| formula | space group | functional | result |
|---|---|---|---|
| CaHF | Pmmn | r2SCAN meta-GGA | electron band mass 0.73 m₀ |
| ordered MgTe0.5S2.5 | C2/c | r2SCAN meta-GGA | enthalpy of formation -0.67 eV/atom |